First-principles data

| formula | symmetry | system | functional | remark | E<sub>surf</sub> [J m-2] |
|---|---|---|---|---|---|
| MnCoGe | Ima2 | (121) surface plane | r2SCAN | - | 1.66 |
| beryllium telluride | P6<sub>3</sub>mc | (21-30) surface plane | r2SCAN | - | 0.46 |
| Lu<sub>5</sub>Zr<sub>3</sub>Co<sub>16</sub> | P3m1 | (01-11) surface plane | r2SCAN | - | 1.98 |
| TaVIr<sub>2</sub>Ge<sub>2</sub> | I-42d | (112) surface plane | r2SCAN | may be polar | 2.12 |
| TaNiPt<sub>2</sub> | I4/mmm | (112) surface plane, non-spin-polarized | r2SCAN | - | 2.26 |
| ScSe2 | C2/m | (10-1) surface | r2SCAN | - | 0.40 |
| ZnSnN2 | P-4m2 | (100) surface | r2SCAN | may be polar | 1.95 |
| Na4Pd2O | P4/nmm | (113) surface | r2SCAN | perhaps lowered by a distortion | 0.49 |
| CaTiO3 | R-3c | (01-15) surface | r2SCAN | - | 1.22 |
| Rh<sub>3</sub>Sn<sub>2</sub>Ge | P-6 | (11-21) surface plane | r2SCAN | - | 1.35 |
| Li2Ca4SbAsO2 | P4/mmm | (103) surface | r2SCAN+rVV10 | - | 1.16 |
| HfNb<sub>4</sub>Mo | P-3m1 | (10-10) surface plane | r2SCAN | - | 2.40 |
| Ta<sub>7</sub>Mo<sub>2</sub>Ga<sub>3</sub> | P4<sub>2</sub>/mmc | (111) surface plane | r2SCAN | - | 2.32 |
| YRe<sub>2</sub>AlC | Cmcm | (100) surface plane | r2SCAN | - | 2.14 |
| LiIr<sub>3</sub>O<sub>8</sub> | C2/m | (201) surface plane | r2SCAN | - | 0.95 |
| Pd<sub>7</sub>Zn<sub>3</sub> | P4/mmm | (001) surface plane | LDA | - | 2.03 |
| Nb<sub>2</sub>FeOsSb<sub>2</sub> | P-4m2 | (201) surface plane, non-spin-polarized | r2SCAN | may be polar | 2.14 |
| MgGa<sub>2</sub>GeP<sub>4</sub> | I-42m | (211) surface plane | r2SCAN | - | 0.94 |
| CaMn<sub>4</sub>O<sub>5</sub> | I-4 | (121) surface plane | r2SCAN+U | may be polar | 1.28 |
| Heusler Co<sub>2</sub>FeSi | - | (211) surface plane | r2SCAN | - | 2.66 |
| K3BaMn6Ga2As8 | P-3m1 | (10-10) surface | r2SCAN | - | 0.54 |
| (BF<sub>3</sub>)(PF<sub>3</sub>) | P1 | (1-10) surface plane | r2SCAN+rVV10 | - | 0.10 |
| KLaCd<sub>2</sub>Te<sub>2</sub>S<sub>2</sub> | P-3m1 | (01-14) surface plane | r2SCAN+rVV10 | - | 0.51 |
| Ag<sub>2</sub>Mg<sub>2</sub>CdTe<sub>4</sub> | P-3m1 | (11-20) surface plane | r2SCAN+rVV10 | - | 0.50 |